Crystal & Case & Theory & Remark & Orientationally averaged ε$_{∞}$ \\
\hline
vacancy-compensated Cr-doped Pca2₁ Hf$_{0.5}$Zr$_{0.5}$O$_{2}$, Cr on 6.25% of cation sites and vacancies on 1.56% of O sites & fully relaxed, single Hf$_{15}$Zr$_{15}$Cr$_{2}$O$_{63}$ SQS & r²SCAN & not checked against measurements & 4.91 \\
polar orthorhombic (Pca21) HfO2 with Sc on 12.5% of the cation sites and compensating vacancies on 3.12% of the O sites & stress-free, one quasi-random Hf28Sc4O62 cell & LDA & not checked against measurements & 5.09 \\
monoclinic ZrO$_{2}$ (P21/c) alloyed with Sn at 6.25% of the metal sites & fully relaxed, single Zr$_{30}$Sn$_{2}$O$_{64}$ SQS & PBEsol & not checked against measurements & 5.29 \\
zirconium-doped tetragonal-phase HfO$_{2}$ (P42/nmc), doping level 75% of cation sites & fully relaxed, single Zr$_{24}$Hf$_{8}$O$_{64}$ SQS & r²SCAN & not checked against measurements & 4.99 \\
monoclinic ZrO$_{2}$ (P21/c) alloyed with Te at 12.5% of the metal sites & fully relaxed, single Zr$_{28}$Te$_{4}$O$_{64}$ SQS & PBEsol & not checked against measurements & 5.61 \\
tetragonal (P42/nmc) ZrO$_{2}$ with Si on 6.25% of the cation sites, the dopants occupying adjacent cation planes in turn, normal to the b axis of the polar phase & Zr$_{30}$Si$_{2}$O$_{64}$ periodic cell, no epitaxial constraint, relaxed lattice & r²SCAN & not checked against measurements & 4.99 \\
tetragonal (P42/nmc) phase of Hf$_{0.5}$Zr$_{0.5}$O$_{2}$ doped with Nd on 12.5% of cation sites, with 3.12% of the O sites vacant for charge compensation & fully relaxed, single Hf$_{14}$Zr$_{14}$Nd$_{4}$O$_{62}$ SQS & LDA & not checked against measurements & 5.29 \\
tetragonal (P42/nmc) phase of ZrO$_{2}$ doped with La on 6.25% of cation sites, with 1.56% of the O sites vacant for charge compensation & polar-phase (111) in-plane lattice, ε$_{∥}$ = +1%, this phase in its lowest-energy epitaxial orientation, single quasirandom Zr$_{30}$La$_{2}$O$_{63}$ supercell & r²SCAN & not checked against measurements; the tetragonal cell is distorted, and is tetragonal only on average & 4.97 \\
ZrO$_{2}$:Sc,F (P21/c monoclinic) with 12.5% cation-site Sc and 6.25% anion-site F & fully relaxed, single Zr$_{28}$Sc$_{4}$O$_{60}$F$_{4}$ SQS & LDA & not checked against measurements & 5.09 \\
(Y,Ce):Hf$_{0.5}$Zr$_{0.5}$O$_{2}$, tetragonal P42/nmc, 12.5% Y plus 6.25% Ce cation-site substitution with compensating vacancies on 3.12% of O sites & fully relaxed, single Hf$_{13}$Zr$_{13}$Y$_{4}$Ce$_{2}$O$_{62}$ SQS & LDA & not checked against measurements; the tetragonal cell is distorted, and is tetragonal only on average; nearer to cubic than to tetragonal & 5.39 \\
ZrO$_{2}$ with the monoclinic P21/c structure and dual cation substitution by Ga (3.12%) and Nb (3.12%) & fully relaxed, single Zr$_{30}$GaNbO$_{64}$ SQS & LDA & not checked against measurements & 5.34 \\
t-phase (P42/nmc) HfO$_{2}$ with an uncompensated O-vacancy concentration of 4.69% of O sites & Hf$_{32}$O$_{61}$ periodic cell, no epitaxial constraint, relaxed lattice & r2SCAN+rVV10 & not checked against measurements; the cell is held, and may deform if free & 5.27 \\
P21/c HfO$_{2}$ with 6.25% of the cations replaced by La, charge-balanced by O vacancies at 1.56% site concentration & fully relaxed, single Hf$_{30}$La$_{2}$O$_{63}$ SQS & r2SCAN+rVV10 & not checked against measurements & 4.58 \\
tetragonal (P42/nmc) phase of Hf$_{0.5}$Zr$_{0.5}$O$_{2}$ doped with Be on 6.25% of cation sites, with 3.12% of the O sites vacant for charge compensation & fully relaxed, single Hf$_{15}$Zr$_{15}$Be$_{2}$O$_{62}$ SQS & PBEsol & not checked against measurements & 5.18 \\
tetragonal (P42/nmc) phase of Hf$_{0.5}$Zr$_{0.5}$O$_{2}$ doped with Be on 3.12% of cation sites, with 1.56% of the O sites vacant for charge compensation & polar-phase (001) in-plane lattice, ε$_{∥}$ = -2%, this phase in its lowest-energy epitaxial orientation, single quasirandom Zr$_{16}$Hf$_{15}$BeO$_{63}$ supercell & r²SCAN & not checked against measurements; the tetragonal cell is distorted, and is tetragonal only on average & 4.84 \\
P21/c HfO$_{2}$ with 3.12% of the cations replaced by Mn, charge-balanced by O vacancies at 1.56% site concentration & fully relaxed, single Hf$_{31}$MnO$_{63}$ SQS & LDA & not checked against measurements & 4.99 \\
tetragonal (P42/nmc) ZrO$_{2}$ doped with Al on 6.25% of the cation sites, with compensating vacancies on 1.56% and uncompensated vacancies on 3.12% of the O sites & fully relaxed, single Zr$_{30}$Al$_{2}$O$_{61}$ SQS & HSE06 & not checked against measurements & 4.98 \\
tetragonal (P42/nmc) Hf0.5Zr0.5O2 with Tb on 12.5% of the cation sites and compensating vacancies on 3.12% of the O sites & stress-free, one quasi-random Hf14Zr14Tb4O62 cell & LDA & not checked against measurements; the tetragonal cell is distorted, and is tetragonal only on average; nearer to cubic than to tetragonal & 5.25 \\
monoclinic (P21/c) ZrO2 with Sb on 12.5% of the cation sites and compensating vacancies on 3.12% of the O sites & stress-free, one quasi-random Zr28Sb4O62 cell & r2SCAN+rVV10 & not checked against measurements & 5.10 \\
tetragonal (P42/nmc) HfO2 with Y on 6.25% of the cation sites and compensating vacancies on 1.56% of the O sites & clamped to the polar phase's (111) plane at -3% biaxial strain, in its own lowest orientation, one quasi-random Hf30Y2O63 cell & r²SCAN & not checked against measurements; the tetragonal cell is distorted, and is tetragonal only on average & 4.52 \\
polar orthorhombic (Pca21) ZrO2 with Ba on 6.25% of the cation sites and W on 6.25% of the cation sites & stress-free, one quasi-random Zr28Ba2W2O64 cell & PBEsol & not checked against measurements & 5.57 \\
vacancy-compensated Er-doped Pca2₁ ZrO$_{2}$, Er on 12.5% of cation sites and vacancies on 3.12% of O sites & fully relaxed, single Zr$_{28}$Er$_{4}$O$_{62}$ SQS & r²SCAN & not checked against measurements; a more distorted form of the stress-free polar phase is lower & 4.84 \\
6.25 cat.% Ge-doped tetragonal Hf$_{0.5}$Zr$_{0.5}$O$_{2}$ (P42/nmc) with 1.56% uncompensated O vacancies per O site & fully relaxed, single Hf$_{15}$Zr$_{15}$Ge$_{2}$O$_{63}$ SQS & LDA & not checked against measurements & 5.42 \\
vacancy-compensated Ca-doped Pca2₁ Hf$_{0.5}$Zr$_{0.5}$O$_{2}$, Ca on 3.12% of cation sites and vacancies on 1.56% of O sites & fully relaxed, single Zr$_{16}$Hf$_{15}$CaO$_{63}$ SQS & LDA & not checked against measurements & 5.26 \\
Hf$_{0.5}$Zr$_{0.5}$O$_{2}$:Ga,F (P21/c monoclinic) with 6.25% cation-site Ga and 3.12% anion-site F & fully relaxed, single Hf$_{15}$Zr$_{15}$Ga$_{2}$O$_{62}$F$_{2}$ SQS & LDA & not checked against measurements & 5.03 \\
tetragonal polymorph of ZrO$_{2}$ (P42/nmc) & epitaxial constraint: polar phase (101), biaxial strain -3%, orientation chosen by lowest energy for this phase & LDA & not checked against measurements & 5.60 \\
polar orthorhombic (Pca21) ZrO2 with In on 6.25% of the cation sites and Ta on 6.25% of the cation sites & stress-free, one quasi-random Zr28In2Ta2O64 cell & HSE06 & not checked against measurements & 4.69 \\
ZrO$_{2}$:Ti (Pca2₁, Ti on 3.12% of cation sites) & fully relaxed, single Zr$_{31}$TiO$_{64}$ SQS & r²SCAN & not checked against measurements & 5.09 \\
vacancy-compensated Cd-doped Pca2₁ ZrO$_{2}$, Cd on 3.12% of cation sites and vacancies on 1.56% of O sites & fully relaxed, single Zr$_{31}$CdO$_{63}$ SQS & r²SCAN & not checked against measurements & 5.00 \\
Hf$_{0.5}$Zr$_{0.5}$O$_{2}$ with the monoclinic P21/c structure and dual cation substitution by La (6.25%) and Ta (6.25%) & fully relaxed, single Hf$_{14}$Zr$_{14}$La$_{2}$Ta$_{2}$O$_{64}$ SQS & LDA & not checked against measurements & 5.20 \\
tetragonal (P42/nmc) phase of ZrO$_{2}$ doped with Nd on 12.5% of cation sites, with 3.12% of the O sites vacant for charge compensation & fully relaxed, single Zr$_{28}$Nd$_{4}$O$_{62}$ SQS & LDA & not checked against measurements & 5.45 \\
monoclinic (P21/c) ZrO2 with Al on 12.5% of the cation sites and compensating vacancies on 3.12% of the O sites, with the dopants filling adjacent cation planes in turn, normal to the polar phase's b axis & stress-free, Zr28Al4O62 cell & r²SCAN & not checked against measurements; the monoclinic phase is strongly distorted & 4.58 \\